Simulation summary

1. Zr25Pd3Ge12 (P-31m): r²SCAN net magnetization 0.00 μB per atom
2. Be2Co4Al2O11 (C2/c): PBEsol volume 8.5 Å^3/atom
3. Ti6NiSb6 (P31m), NM calculation: r²SCAN formation energy per atom -0.55 eV per atom
4. AlTaO4 (C2/m): r²SCAN net magnetization 0.00 μB per atom
5. Mo2N(10-10) (P63/mmc): r²SCAN electron work function 4.31 eV [experimental value: Mo2N (phase not stated): work function = 5.33 eV]
6. Ba8In5Ta5O27 (P-3m1): r²SCAN modulus of rigidity 90 GPa, Young modulus 228 GPa
7. CsCa3Nb4O13 (Pmc21): a learned potential, on slabs that it relaxed and DFT didn't area-weighted surface energy of the Wulff shape (MLIP-relaxed slabs, no DFT relaxation) 0.71 J/m^2, area fraction of the dominant facet family in the Wulff shape (MLIP-relaxed slabs, no DFT relaxation) 61 %, flatness of the Wulff construction from slabs optimized with a machine-learned interatomic potential and not with DFT 2.92, elongation of the equilibrium crystal shape from slabs relaxed with a machine-learned potential rather than DFT 1.03, ECS sphericity from MLFF-relaxed slabs without DFT relaxation 0.74
8. YBi2Mn3O11(110) (Pn-3): r²SCAN γ_surf 1.01 J/m^2